Simulation summary

1. a-Ga₂O₃, O atom (of a hydroxyl; neighbours Ga at 1.88 Å (which has 4 O), Ga at 1.88 Å (5 O); H at 1.015 Å; 1.01 Å from the defect) at interstitial H (charge -1; as a hydroxyl; nearest metals Ga at 2.4 Å, Ga at 2.4 Å, Ga at 2.5 Å, Ga at 3.0 Å and Ga at 3.2 Å): DFT (r2SCAN) (remark: such values missed their lab check; a learned potential made the glass; metals trap two of the electrons) NQCC C_Q for ¹⁷O 7.02 MHz, electric field gradient asymmetry parameter 0.47
2. zincblende ZnS, Ag_Zn–Va_S complex, charge -1, atom: Zn with 3 S at 2.40 Å and 1 Ag at 2.66 Å, 2.0 Å from the defect: PBEsol ΔSCF on r²SCAN geometries (remark: such values missed their lab check, which had only other elements) ΔBE(Zn 2p) vs. defect-free bulk -0.36 eV